crystal  space group  case  theory  remark  one-third of the trace of the high-frequency dielectric tensor  directionally averaged long-wavelength refractive index
KNaSbH  P3m1, #156  -  DFT (LDA)  doubtful  6.248  2.500
ordered Hg₀.₂₅Mg₀.₇₅Te₀.₇₅Se₀.₂₅  R3m, #160  -  DFT-PBEsol  doubtful  7.076  2.660
Ag₂Au₂SnPbO₄  C2, #5  -1% biaxial strain parallel to (001)  DFT-PBEsol  doubtful  9.925  3.150
SrLaAsS  R3m, #160  shear strain of +5.4% between the [112̄0] and [0001] directions  r2SCAN+D3(BJ)-ATM  doubtful  7.631  2.762
BeCdGeS2O2  C2  -  r2SCAN+D3(BJ)  -  4.791  2.189
Sr2AuBiO6  C2/m  -0.8% biaxial strain in the (010) plane  r2SCAN+D3(BJ)-ATM  -  4.960  2.227
ordered InPSTe₂.₅Se₀.₅  P1, #1  uniaxial [010] strain of +0.5%  DFT-PBEsol  doubtful  12.26  3.501
Sr2IrH5  I4mm  -  DFT-PBEsol  doubtful  7.875  2.806